Computed values

- vertical SnS/CdPSe3 heterostructure of monolayers: HSE06 with r²SCAN's spin-orbit shift calculated energy gap of CdPSe3 2.37 eV, calculated energy gap of SnS 2.13 eV
- SrTl (111) grown on BaF2 (111): r²SCAN+rVV10 shortest interfacial contact distance 2.30 angstrom, potential step due to the interface dipole 0.846 eV
- CoSn (0001) grown on YNiSb (110): r²SCAN+rVV10 shortest interfacial contact distance 2.38 angstrom, potential step due to the interface dipole 1.16 eV
- Pnma Co2Si(001) on P63/mmc BaAgSb(10-10): r²SCAN+rVV10 with HSE06 band edges (remark: this method failed a lab check: a barrier's change between two metals on one substrate) Schottky barrier Φ_n 0.582 eV, Schottky barrier Φ_p -0.227 eV
- Pm-3m LuMg(100) on Fm-3m LaS(100): r²SCAN+rVV10 work of separation 1.46 J m⁻², shortest interfacial contact distance 2.66 angstrom, contact potential difference V_CPD 1.16 eV
- TaSb2 (001) grown on AlInN2 (100) [wurtzite (11-20)], lattice match 2: r²SCAN+rVV10 shortest interfacial contact distance 1.88 angstrom, potential step due to the interface dipole 0.269 eV
- Fd-3m LaRu2(110) on P31c Si3N4(10-10): r²SCAN+rVV10 with HSE06 band edges (remark: this method failed a lab check: a barrier's change between two metals on one substrate) Schottky barrier Φ_n 3.80 eV, Schottky barrier Φ_p 2.34 eV
- Ag(111) on MgWO4(010) (wolframite structure): r²SCAN+rVV10 equilibrium interfacial distance d_0 2.60 angstrom
- WSi2 (001) grown on AgLaOS (001): r²SCAN+rVV10 shortest interfacial contact distance 2.18 angstrom
- vertical In2Se3-oct/antimonene heterostructure of monolayers: r²SCAN+rVV10 with HSE06 band edges (remark: unreliable, as it has next to no gap; this method failed a lab check: barrier for holes) valence band offset E_v(antimonene) − E_v(In2Se3-oct) 1.43 eV
- MgSb2O6 (101)/rhombohedral Al2O3 (01-12) heterointerface: r²SCAN+rVV10 with HSE06 band edges valence band offset E_v(MgSb2O6) − E_v(Al2O3) 0.324 eV, conduction band offset E_c(MgSb2O6) − E_c(Al2O3) -4.60 eV
- RbCl (100) grown on SnO2 (100), lattice match 2: r²SCAN+rVV10 work of separation 0.463 J m⁻², shortest interfacial contact distance 2.61 angstrom, potential step due to the interface dipole -2.66 eV
- CaCd2 (Imma), (011) surface plane: r²SCAN E_vac − E_F 3.15 eV
- Ag (110) contact to InSb (110), lattice match 2: r²SCAN+rVV10 with HSE06 band edges (remark: this method failed a lab check: a barrier's change between two metals on one substrate) Schottky barrier Φ_n -0.0982 eV, Schottky barrier Φ_p 0.187 eV; vs measured: Ag on InSb: Schottky barrier for electrons 0.18 eV
- R-3m Bi3Se4(0001) on Fm-3m Pd(111): r²SCAN+rVV10 work of separation 2.02 J m⁻², shortest interfacial contact distance 2.47 angstrom, contact potential difference V_CPD -0.889 eV
- Mn6GeSi (P-6m2): r²SCAN ε_misfit on Si(111) (best match with symmetry retained) 15.8 %, minimum coincidence cell area A_min on Si(111) (misfit ≤ 2%) 167 Å², lattice mismatch strain with Si(111) at the best simple match 11.5 %
- Ta (110) grown on SrS2 (001): r²SCAN+rVV10 (remark: this method failed a lab check: work of separation) work of separation 3.62 J m⁻²
- Pt2PdSi (Cmcm): r²SCAN mass density 14.74 g/cc, decomposition energy ΔE_d (compound minus competing phases) 29 meV atom⁻¹, cohesion energy 5.61 eV atom⁻¹, N(E_F) 0.41 per eV per atom
- Ag3Sn (100) contact to AlN (10-10): r²SCAN+rVV10 with HSE06 band edges (remark: this method failed a lab check: a barrier's change between two metals on one substrate) Schottky barrier Φ_n 2.99 eV, Schottky barrier Φ_p 2.65 eV
- SiGe (Ge fraction 0.65625)/SiGe (Ge fraction 0.28125) interface on a (001) Si0.34375Ge0.65625 substrate: HSE06+SOC conduction band offset E_c(Si0.71875Ge0.28125) − E_c(Si0.34375Ge0.65625) -0.369 eV, valence band offset E_v(Si0.34375Ge0.65625) − E_v(Si0.71875Ge0.28125) 0.217 eV, calculated energy gap of Si0.34375Ge0.65625 0.937 eV, calculated energy gap of Si0.71875Ge0.28125 0.785 eV
- IrO2 (100) grown on La2Zr2O7 (110): r²SCAN+rVV10 shortest interfacial contact distance 1.96 angstrom, potential step due to the interface dipole 1.60 eV
- TiRe (110) contact to LiTaO3 (11-20): r²SCAN+rVV10 with HSE06 band edges (remark: this method failed a lab check: a barrier's change between two metals on one substrate) Schottky barrier Φ_n 0.993 eV, Schottky barrier Φ_p 4.25 eV
- MgTe (10-10)/SnO2 (101) heterointerface, lattice match 2: r²SCAN+rVV10 with HSE06 band edges valence band offset E_v(MgTe) − E_v(SnO2) 2.22 eV, conduction band offset E_c(MgTe) − E_c(SnO2) 2.48 eV
- Ag3AsS4 (010)/LuNbO4 (22-1) heterointerface: r²SCAN+rVV10 with HSE06 band edges valence band offset E_v(Ag3AsS4) − E_v(LuNbO4) 2.06 eV, conduction band offset E_c(Ag3AsS4) − E_c(LuNbO4) -1.55 eV
- RuO2 (110)–single-layer MoSSe (S side down) interface: r²SCAN+rVV10 with HSE06 band edges (remark: this method failed a lab check: a barrier's change between two contacts, against spectra) Schottky barrier Φ_n 1.01 eV, Schottky barrier Φ_p 0.938 eV
- SrAl4O7 (110) grown on MnSe (100): r²SCAN+rVV10 work of separation 1.35 J m⁻², shortest interfacial contact distance 1.96 angstrom, potential step due to the interface dipole -1.20 eV
- Fm-3m NiSi2(110) on F-43m ZnS(110): r²SCAN+rVV10 with HSE06 band edges (remark: this method failed a lab check: a barrier's change between two metals on one substrate) Schottky barrier Φ_n 1.20 eV, Schottky barrier Φ_p 2.20 eV
- VS2–single-layer PtSe2 interface: r²SCAN+rVV10 with HSE06 band edges (remark: this method failed a lab check: a barrier's change between two contacts, against spectra) Schottky barrier Φ_n 1.21 eV, Schottky barrier Φ_p 0.533 eV
- vertical MoSeTe/WS2 heterostructure of monolayers: r²SCAN+rVV10 with HSE06 band edges conduction band offset E_c(MoSeTe) − E_c(WS2) 0.353 eV
- R-3 BaSnF6(11-20) on Pmn21 Ag3PS4(010): r²SCAN+rVV10 work of separation 0.242 J m⁻², shortest interfacial contact distance 2.69 angstrom, potential step due to the interface dipole -0.0187 eV
- In (101)/β-gallia-type Ga2O3 (010) interface: r²SCAN+rVV10 with HSE06 band edges Schottky barrier Φ_n 0.980 eV
- cubic ZrO2 (111) grown on K3Bi (0001): r²SCAN+rVV10 work of separation 0.257 J m⁻², shortest interfacial contact distance 3.19 angstrom, potential step due to the interface dipole 0.917 eV